Calculated properties

rev-vdW-DF2 run on NbMoRu6 (P4/mmm), +3% biaxial strain in the (001) plane finished: calculated VBM–CBM gap = 0.00 eV
WC run on anatase TiO2 (I41/amd) finished: calculated minimum direct band gap = 2.288 eV [experiment: smallest direct gap 3.5 eV (anatase)]
rev-vdW-DF2 run on CrAsCl (P3m1, No. 156) (remark: not the ground state) finished: atomic volume = 19.8 Å³ per atom
PET-OMAD-S (machine-learned potential) run on Zn3Hg3S5Te (P3m1, No. 156) (remark: without LO-TO splitting) finished: highest phonon wavenumber at q = 0 (without LO–TO splitting) = 327 cm⁻¹